Computed values

| Formula | Symmetry | Method | Static k value |
|---|---|---|---|
| Sn₂Ni₂SrO₇ | I4/mmm, No. 139 | r2SCAN+U and HSE06 | 25.5 |
| IrCrYO₆ | P3̄1c, No. 163 | r2SCAN+U and HSE06 | 20.8 |
| SrZrWO6 | P-31c | r2SCAN | 18.6 |
| Sr5CaAl2O8F2 | Fmm2 | r2SCAN | 16.5 |
| double perovskite RuTmBa₂O₆ | - | r2SCAN and HSE06 | 24.2 |
| benitoite (TiBaSi₃O₉) | - | r2SCAN | 10.5 |
| WSeS | P6̄m2, No. 187 | r2SCAN and r2SCAN+rVV10 | 11.4 |
| rhodonite (Mn₄CaSi₅O₁₅) | - | r2SCAN+U and HSE06 | 8.6 |